Formula & Space group & Case & Functional & Remark & Result \\
\hline
Ni & Fm-3m & free-standing 0.2 nm thick (111) film, 1 atomic layer & r2SCAN on rescaled PBEsol geometries & not checked against measurements & excess energy over the bulk crystal (0 K) 1.380 eV/atom; excess energy per nominal surface area (0 K) 2.11 J/m² \\
Al$_{3}$Ni$_{2}$ & P$\bar{3}$m1, No. 164 & free-standing 0.47 nm diameter [10-10] nanowire, 9 atoms per repeat, as Al5Ni4 & RPBE on rescaled r2SCAN geometries & not checked against measurements; partly reconstructed from the ideal cut & excess energy over the bulk crystal (0 K, surplus atoms referred to Ni metal) 1.222 eV/atom; excess energy per nominal surface area (0 K, surplus atoms referred to Ni metal) 1.66 J/m² \\